Simulation summary

crystal & space group & case & theory & calculated surface band gap [eV] \\
\hline
orthorhombic Ba2InAlSe5 (010) surface & Cmc2_1, No. 36 & In termination above Se & r2SCAN+rVV10 & 1.04 \\